Simulation summary

We ran PBEsol on Mg2Ga2Al (P4/mbm) and found that its average volume per atom is 19 Å³/atom.